Simulation summary

Calculations on the Mg2 Pd1 Zn1(110) surface (Fm$\bar{3}$m) (9.1 Å slab) with r²SCAN yield a near-Fermi-level density of states (DOS, window half-width ≈ 0.2 eV) of 0.476 states/eV per atom.
Calculations on the Ca1 F2 Hf1 O2(11$\bar{2}$0) surface (R3m) (3.7 Å slab) with DFT-LDA yield a specific surface energy of 0.76 J/m².